Computed values

With r²SCAN, we obtain for a free-standing 1.48 nm diameter [110] nanowire of CuAl2 (I4/mcm) (102 atoms per repeat, as Al68Cu34) a N_broken/N_bulk for bonds no longer than 3.06 Å in the ideal cut of 16 % and a fraction of atoms with CN < CN_bulk in the ideal bulk-truncated structure of 55 %. Calculations on a free-standing [100] NW (diameter 0.48 nm) of cobalt (Fm-3m, no. 225) (6 atoms per repeat) with GGA-PBEsol yield a N_broken/N_bulk for bonds no longer than 2.94 Å in the ideal cut of 50 % and a fraction of atoms with CN < CN_bulk in the ideal bulk-truncated structure of 100 %. With r²SCAN, we obtain for a free-standing 0.8 nm diameter [110] nanowire of RhAl (Pm-3m) (16 atoms per repeat, as Al8Rh8) a N_broken/N_bulk for bonds no longer than 3.09 Å in the ideal cut of 34 % and a fraction of atoms with CN < CN_bulk in the ideal bulk-truncated structure of 88 %. With r²SCAN, we obtain for a free-standing [0001] NW (diameter 1.06 nm) of tungsten carbide (P-6m2, no. 187) (24 atoms per repeat, as W12C12) a N_broken/N_bulk for bonds no longer than 2.64 Å in the ideal cut of 17 % and a fraction of atoms with CN < CN_bulk in the ideal bulk-truncated structure of 50 %. With r²SCAN, we obtain for a free-standing [110] NW (diameter 1.21 nm) of titanium mononitride (Fm-3m, no. 225) (36 atoms per repeat, as Ti18N18) a N_broken/N_bulk for bonds no longer than 2.54 Å in the ideal cut of 17 % and a fraction of atoms with CN < CN_bulk in the ideal bulk-truncated structure of 50 %. With r²SCAN, we obtain for a free-standing [110] NW (diameter 1.07 nm) of rhodium silicide (P2₁3, no. 198) (46 atoms per repeat, as Rh23Si23) a N_broken/N_bulk for bonds no longer than 2.98 Å in the ideal cut of 24 % and a fraction of atoms with CN < CN_bulk in the ideal bulk-truncated structure of 70 %. Calculations on a free-standing 0.48 nm diameter [110] nanowire of Au (Fm-3m) (3 atoms per repeat) with r²SCAN yield a N_broken/N_bulk for bonds no longer than 3.5 Å in the ideal cut of 56 % and a fraction of atoms with CN < CN_bulk in the ideal bulk-truncated structure of 100 %. With r²SCAN, we obtain for a free-standing 0.49 nm diameter [100] nanowire of TaP (I41md) (4 atoms per repeat, as Ta2P2) a N_broken/N_bulk for bonds no longer than 3.03 Å in the ideal cut of 50 % and a fraction of atoms with CN < CN_bulk in the ideal bulk-truncated structure of 100 %.